Simulation summary

crystal; space group; theory; result
La3Rh4Sn4; I-43m; r²SCAN; "average Bader volume of La 25.1 Å^3; average Bader volume of Rh 21.1 Å^3; average Bader volume of Sn 25.4 Å^3"
Ge7Hf4In; I-4m2; r²SCAN; "average Bader volume of Hf 14.6 Å^3; average Bader volume of In 19.3 Å^3; average Bader volume of Ge 20.1 Å^3"
Ba3O7Sr4; Immm; r²SCAN; "average Bader volume of Ba 23.8 Å^3; average Bader volume of Sr 17.8 Å^3; average Bader volume of O 17.6 Å^3"
Al3B2Fe4; P4/mmm; r²SCAN; "average Bader volume of Fe 13.7 Å^3; average Bader volume of Al 5.6 Å^3; average Bader volume of B 9.5 Å^3"
GePuS4Tl; P-1; r2SCAN+rVV10; "average Bader volume of Tl 30.1 Å^3; average Bader volume of Pu 20.4 Å^3; average Bader volume of Ge 12.1 Å^3; average Bader volume of S 28.5 Å^3"
TaMnCo; Imma; r²SCAN; "average Bader volume of Ta 15.2 Å^3; average Bader volume of Mn 12.1 Å^3; average Bader volume of Co 12.9 Å^3"
Ag3Al6Zn2; R-3m; r²SCAN; "average Bader volume of Ag 19.5 Å^3; average Bader volume of Zn 17.4 Å^3; average Bader volume of Al 13.8 Å^3"
Ag(NH3)CN; Pbcm; r2SCAN+rVV10; "average Bader volume of Ag 21.6 Å^3; average Bader volume of C 10.9 Å^3; average Bader volume of N 16.4 Å^3; average Bader volume of H 3.0 Å^3"
Ga5Yb; I4/mmm; r²SCAN; "average Bader volume of Yb 17.6 Å^3; average Bader volume of Ga 19.7 Å^3"
InPt5Zn4; P4/mmm; r²SCAN; "average Bader volume of Pt 18.7 Å^3; average Bader volume of Zn 10.2 Å^3; average Bader volume of In 14.1 Å^3"
P3S2SnY6; C2/m; r²SCAN; "average Bader volume of Y 15.6 Å^3; average Bader volume of Sn 37.9 Å^3; average Bader volume of P 30.9 Å^3; average Bader volume of S 29.3 Å^3"
dinickel germanide; P4/nmm; r²SCAN; "average Bader volume of Ni 11.3 Å^3; average Bader volume of Ge 13.7 Å^3"
Co8Fe4GaSi3; R-3m; r²SCAN; "average Bader volume of Fe 10.0 Å^3; average Bader volume of Co 11.3 Å^3; average Bader volume of Ga 11.5 Å^3; average Bader volume of Si 11.9 Å^3"
InNZr3; R-3c; r²SCAN; "average Bader volume of Zr 16.7 Å^3; average Bader volume of In 29.1 Å^3; average Bader volume of N 12.5 Å^3"
Co6Ge6Mg; Immm; r²SCAN; "average Bader volume of Mg 5.5 Å^3; average Bader volume of Co 11.5 Å^3; average Bader volume of Ge 15.3 Å^3"
CH3O4PZn; R-3; r2SCAN+rVV10; "average Bader volume of Zn 8.8 Å^3; average Bader volume of H 4.5 Å^3; average Bader volume of C 9.5 Å^3; average Bader volume of P 3.5 Å^3; average Bader volume of O 14.2 Å^3"
Al8ErFe4; I4/mmm; r²SCAN; "average Bader volume of Er 15.4 Å^3; average Bader volume of Fe 20.4 Å^3; average Bader volume of Al 11.4 Å^3"
YbTaO4; C2/c; r²SCAN; "average Bader volume of Yb 11.6 Å^3; average Bader volume of Ta 9.5 Å^3; average Bader volume of O 12.5 Å^3"
AlLaMgNi; Amm2; r²SCAN; "average Bader volume of La 24.6 Å^3; average Bader volume of Mg 8.1 Å^3; average Bader volume of Ni 28.0 Å^3; average Bader volume of Al 21.1 Å^3"
O10Re2Yb3; C2/m; r²SCAN; "average Bader volume of Yb 13.0 Å^3; average Bader volume of Re 9.1 Å^3; average Bader volume of O 12.3 Å^3"
B7Cr3FO13; F-43c; r2SCAN+U; "average Bader volume of Cr 12.7 Å^3; average Bader volume of B 1.1 Å^3; average Bader volume of O 11.8 Å^3; average Bader volume of F 20.9 Å^3"
Ba2BiPd4Sb3; P-4m2; r2SCAN+rVV10; "average Bader volume of Ba 25.9 Å^3; average Bader volume of Pd 22.2 Å^3; average Bader volume of Bi 26.3 Å^3; average Bader volume of Sb 26.3 Å^3"
Ir2La3Pd2Sn4; Immm; r²SCAN; "average Bader volume of La 23.1 Å^3; average Bader volume of Ir 23.1 Å^3; average Bader volume of Pd 26.4 Å^3; average Bader volume of Sn 24.4 Å^3"
Rh2Ti2Zn3; C2/m; r²SCAN; "average Bader volume of Ti 10.0 Å^3; average Bader volume of Rh 20.7 Å^3; average Bader volume of Zn 13.9 Å^3"
YCu2B2C; I4/mmm; r²SCAN; "average Bader volume of Y 13.5 Å^3; average Bader volume of Cu 12.4 Å^3; average Bader volume of B 7.6 Å^3; average Bader volume of C 14.9 Å^3"
CaCo4Ge6; I-42m; r²SCAN; "average Bader volume of Ca 12.3 Å^3; average Bader volume of Co 12.4 Å^3; average Bader volume of Ge 17.2 Å^3"
CGaMnY2; P4/mmm; r²SCAN; "average Bader volume of Y 15.9 Å^3; average Bader volume of Mn 17.0 Å^3; average Bader volume of Ga 31.5 Å^3; average Bader volume of C 15.5 Å^3"
Al8Mg; I4/mmm; r²SCAN; "average Bader volume of Mg 5.8 Å^3; average Bader volume of Al 17.9 Å^3"
As2O8PbTh; C2/m; r²SCAN; "average Bader volume of Pb 22.6 Å^3; average Bader volume of Th 18.6 Å^3; average Bader volume of As 8.1 Å^3; average Bader volume of O 17.1 Å^3"
Sc4Mo2Ga3C3; C2/c; r²SCAN; "average Bader volume of Sc 10.5 Å^3; average Bader volume of Mo 15.1 Å^3; average Bader volume of Ga 23.2 Å^3; average Bader volume of C 13.5 Å^3"
Al3MoPd12; P4/mmm; r²SCAN; "average Bader volume of Mo 13.2 Å^3; average Bader volume of Pd 16.5 Å^3; average Bader volume of Al 7.5 Å^3"
AlCoCuNi; F-43m; r²SCAN; "average Bader volume of Co 14.2 Å^3; average Bader volume of Ni 14.4 Å^3; average Bader volume of Cu 11.4 Å^3; average Bader volume of Al 5.9 Å^3"